According to HISS+SOC, KCdSbCl6 in P312 (-1% biaxial strain in the (0001) plane) has a lowest optical-branch frequency at the BZ center (negative for an imaginary mode) of 18.07 1/cm.

At the r2SCAN meta-GGA level, NbO4Tl in Pnc2 shows a static k value of 27.

According to PBE0, Ca2P2Sr in P-3m1 has a volume of 29 Å³ per atom.

According to r2SCAN meta-GGA, Cs2Mg2S4Sr in C2/m (remark: without LO-TO splitting) has a top zone-centre optical mode of 391 1/cm.

According to r²SCAN+rVV10, Fe3Ge3HfRu3Ti2 in Imm2 has an E_f of -0.5 eV/atom.

According to r2SCAN meta-GGA, Ta2NbC2Si in I4mm has an E_f of -0.4 eV/atom.

At the DFT (PBEsol) level, Ba3Se5V in I4/mcm shows a net magnetization of 0.1 μ_B/atom.

At the r2SCAN meta-GGA level, Lu3P6YZr2 in Amm2 shows a volume of 20 Å³ per atom.

At the PET-OMAD-S (machine-learned potential) level, AlBN2 in P-4m2 ((001) biaxial strain, ε = +2%) shows a volume of 8 Å³ per atom.

At the HSE06+D3(BJ) level, Ga2In2STe3 in Pm shows a calculated band gap of 0.8 eV.

At the HSE06 hybrid DFT level, BaSrGe in F-43m shows an E_f of -0.5 eV/atom.

At the DFT-LDA level, AsMo3P2 in P-6m2 shows an E_f of -0.6 eV/atom.